{"formula": "CH₂CH(CH)O_ads on molybdenum (321)", "xc": "rev-vdW-DF2", "shortest bond from adsorbate C to surface Mo [Å]": 2.23, "shortest bond from adsorbate O to surface Mo [Å]": 2.10, "longest C-H bond length within the adsorbate [Å]": 1.12, "longest C-C bond length within the adsorbate [Å]": 1.54, "C-O bond length within the adsorbate [Å]": 1.47}